First-principles data

With SCAN+rVV10, we obtain for the Fe_Ir defect in orthorhombic BiGaIr2Nb2 in Fdd2, No. 43 (site fraction 1/8) (remark: doubtful: it includes the strain energy of another functional's geometry) a substitution energy E_sub of 1.91 eV.
With WC, we obtain for orthorhombic Fe2CsSbP in Cmcm, No. 63 (remark: doubtful: it includes the strain energy of another functional's geometry) an enthalpy of mixing ΔH_mix from the I4/mmm end members CsFe2P2 and CsFe2Sb2 of 81.20 meV/atom.
Calculations on orthorhombic GaZnPdIr2FeTi2 in I2_12_12_1, No. 24 with BLYP yield an electronic DOS in a window of about ±0.4 eV centered on the Fermi energy of 0.385 states/eV per atom, a degree of spin polarisation around EF of 10.14 % and a largest atomic spin magnetic moment of 0.519 μB.
Calculations on trigonal Sn2Sr6O in P-3m1, No. 164 with r2SCAN yield a computed bandgap of 0.00 eV.
Calculations on the tetragonal In3AuZr4(110) surface in P4/mmm, No. 123 (6.6 Å thick layer) with r2SCAN yield an electron work function of 3.89 eV.
Calculations on the trigonal SnInPt4Ba2(10-10) surface in P-3m1, No. 164 (12.0 Å thick layer) with PBEsol yield an electronic DOS in a window of about ±0.2 eV centered on the Fermi energy of 0.566 states/eV per atom.
Calculations on the tetragonal SnAu(110) surface in P4/mmm, No. 123 (14.6 Å thick layer) with PBEsol yield an electronic DOS in a window of about ±0.2 eV centered on the Fermi energy of 0.418 states/eV per atom.
Calculations on the monoclinic Mo2Hf2C3(110) surface in C2/m, No. 12 (9.0 Å thick layer) with HSE12s yield a computed bandgap of 0.00 eV.
Calculations on monoclinic TaCsP2O8 in C2/m, No. 12 with HSE06 yield an average distance from P to its 4 nearest neighbors of 1.529 Å.
Calculations on RhCo3Ag2 in P1 with PBEsol+DMFT yield a largest persistent d-electron local moment in the paramagnet of 1.277 μB, a maximum instantaneous local moment of a d shell of 1.770 μB and a quasiparticle mass enhancement factor m*/mb of 3.173.
Calculations on orthorhombic ZnBeTe2 in Pmn2_1, No. 31 with PBEsol yield a ⟨ε∞⟩ of 8.271 and a static refractive index n(0) averaged over directions of 2.876.
With MS1, we obtain for the hexagonal PdSc6Si2(10-10) surface in P-62m, No. 189 (18.9 Å thick layer) an electronic DOS in a window of about ±0.2 eV centered on the Fermi energy of 1.275 states/eV per atom.
Calculations on N substituting for O (site 1 of 3) in Y3O4Cl in Cmcm (1 in 16) with r2SCAN yield a substitution energy E_sub of 5.69 eV.
With PBEsol, we obtain for monoclinic BAl4PSb2As2 in Pm, No. 6 an enthalpy of mixing ΔH_mix from the R3m end members BAl4PSb4 and BAl4PAs4 of 21.73 meV/atom.
Calculations on tetragonal BeMgSi2As4 in I-4, No. 82 with PBEsol yield a B0 of 71 GPa.
Calculations on the trigonal IrRu(10-10) surface in P-3m1, No. 164 (9.4 Å thick layer) with WC yield an electron work function of 5.25 eV.